When N_O + F near the interface of amorphous Al<sub>2</sub>O<sub>3</sub> on amorphous InGaZnO<sub>4</sub> (z = 2.5 Å into amorphous InGaZnO<sub>4</sub>, with z = 0 at interface 1) is calculated with HSE06 (remark: one site in one model), the largest Hirshfeld spin of one atom, on N (charge state -1) is 0.79 μB.